DFT results

## RuCu3Al4 (P4/mmm), neutral Cu-on-Ru antisite, 32-atom cell, from the pure elements
TM results
remark: doubtful: it includes the strain energy of another functional's geometry
formation energy: 0.98 eV

## ZnAl4O7 (C2/c), neutral O vacancy (site 2 of 4), 48-atom cell, from the pure elements
MACE-MPA-0 (machine-learned potential) results
formation energy: 6.36 eV

## hexagonal ordered Ta0.5Nb0.5Mo2P3 (P-6m2), Mo(Nb) (q = 0), 48-atom supercell, referenced to the pure elements
SevenNet-l3i5 (machine-learned potential) results
formation energy: 0.97 eV

## Mg2La3Al7 (R-3m), neutral La vacancy (20-fold site), 48-atom cell, from the pure elements
LDA results
remark: doubtful: it includes the strain energy of another functional's geometry
formation energy: 2.15 eV

## Mn2RhSe4 (P1), neutral H interstitial, 35-atom cell, from the pure elements
LDA results
remark: doubtful: it includes the strain energy of another functional's geometry
formation energy: 0.36 eV

## Ga6P3As2Sb (Pmm2), neutral Sb-on-P antisite (site 2 of 3), 24-atom cell, from the pure elements
PET-OMat-S (machine-learned potential) results
formation energy: 0.76 eV

## PdPtGe (P63mc), neutral Pt interstitial, 36-atom cell, from the pure elements
PET-OMat-S (machine-learned potential) results
formation energy: 2.06 eV

## orthorhombic ordered WSe1.5Te0.5 (Pmm2), Se(i) (q = 0), 24-atom supercell, referenced to the pure elements
optB88-vdW results
remark: doubtful: it includes the strain energy of another functional's geometry
formation energy: 3.15 eV

## orthorhombic Al4TiGeO10 (Amm2), V(Al) (q = 0) (site 2 of 2), 48-atom supercell, referenced to the pure elements
HSE06 results
formation energy: 13.34 eV

## tetragonal Ta2NbO6 (P42/mnm), V(Ta) (q = 0), 36-atom supercell, referenced to the pure elements
r2SCAN+SOC results
formation energy: 1.76 eV

## trigonal ordered W0.75Mo0.25S1.5Te0.5 (P3m1), V(S) (q = 0) (site 4 of 6), 36-atom supercell, referenced to the pure elements
rVV10 results
formation energy: 3.51 eV

## AuCu4In (F-43m), neutral Au-on-In antisite, 24-atom cell, from the pure elements
LAK results
remark: doubtful: it includes the strain energy of another functional's geometry
formation energy: 0.12 eV

## hexagonal Hf6ZnGa2 (P-62m), Zn(Ga) (q = 0), 27-atom supercell, referenced to the pure elements
r²SCAN results
formation energy: 0.94 eV

## orthorhombic In2GaP3 (Pmn21), P(In) (q = 0) (site 1 of 2), 24-atom supercell, referenced to the pure elements
MACE-MPA-0 (machine-learned potential) results
formation energy: 1.73 eV

## KVCl6 (F-43m), neutral K vacancy, 32-atom cell, from the pure elements
r2SCAN+rVV10 results
formation energy: 5.55 eV

## orthorhombic potassium germyl (Pmn21), V(H) (q = 0) (site 2 of 2), 40-atom supercell, referenced to the pure elements
HSE06 results
remark: doubtful: it includes the strain energy of another functional's geometry
formation energy: 0.89 eV

## monoclinic Mn2SnS6 (C2/m), V(S) (q = 0) (next to 1 Mn and 2 Sn), 27-atom supercell, referenced to the pure elements
LDA results
remark: doubtful: it includes the strain energy of another functional's geometry
formation energy: 1.54 eV

## tetragonal Ca2Pt7GaP3 (I-4m2), O(i) (q = 0), 26-atom supercell, referenced to the pure elements
HSE06 results
remark: doubtful: it includes the strain energy of another functional's geometry
formation energy: -1.69 eV

## tetragonal Mg4GaSn3 (P4/mmm), Sn(i) (q = 0), 32-atom supercell, referenced to the pure elements
PBEsol results
formation energy: 0.68 eV

## cubic TiFeTe (F-43m), Te(Fe) (q = 0), 48-atom supercell, referenced to the pure elements
MS-PBEl results
remark: doubtful: it includes the strain energy of another functional's geometry
formation energy: 7.91 eV

## cubic MoZn3 (Pm-3m), C(i) (q = 0), Zn-rich environment, 32 atoms per supercell
r2SCAN+SOC results
formation energy: 1.61 eV

## B2 zirconium cobalt, Zr(Co) (q = 0), Zr-rich environment, 32 atoms per supercell
PBEsol results
remark: not the ground state
formation energy: 1.15 eV

## trigonal ScIn3Ga2N6 (P3m1), V(N) (q = 0) (site 3 of 6), 36-atom supercell, referenced to the pure elements
HSE06 results
remark: doubtful: it includes the strain energy of another functional's geometry
formation energy: 2.01 eV

## hexagonal Ti2PdN (P63/mmc), Pd(i) (q = 0), 32-atom supercell, referenced to the pure elements
TM results
remark: doubtful: it includes the strain energy of another functional's geometry
formation energy: 4.73 eV

## monoclinic MgZnSn3O8 (Cm), Zn(Sn) (q = 0) (site 2 of 2), 26-atom supercell, referenced to the pure elements
MACE-MPA-0 (machine-learned potential) results
formation energy: 3.70 eV

## Pb4SnTe5 (Immm), neutral Cu interstitial, 30-atom cell, from the pure elements
r2SCAN+SOC results
remark: doubtful: it includes the strain energy of another functional's geometry
formation energy: 0.95 eV

## rhombohedral B4P2AsSb (R3m), V(As) (q = 0), 72-atom supercell, referenced to the pure elements
r2SCAN+D3(BJ)-ATM results
remark: doubtful: it includes the strain energy of another functional's geometry
formation energy: 5.68 eV

## monoclinic ordered Cd0.8Zn0.2Se0.2Te0.8 (Cm), V(Cd) (q = 0) (site 2 of 4), 30-atom supercell, referenced to the pure elements
HSE06 results
remark: doubtful: it includes the strain energy of another functional's geometry
formation energy: 3.53 eV

## cubic Cu6NbO8 (Fm-3m), V(O) (q = 0), 30-atom supercell, referenced to the pure elements
r²SCAN results
formation energy: 1.32 eV

## Mg4RhPd2Ag (R-3m), neutral Ag vacancy, 32-atom cell, from the pure elements
r²SCAN results
formation energy: 0.52 eV

## trigonal Hf6SiBi2 (P31m), V(Hf) (q = 0) (11-fold site), 27-atom supercell, referenced to the pure elements
OFR2 results
remark: doubtful: it includes the strain energy of another functional's geometry
formation energy: 1.29 eV

## MgScCu2Ga2 (P-3m1), neutral Ga-on-Sc antisite, 36-atom cell, from the pure elements
PBEsol results
formation energy: 2.05 eV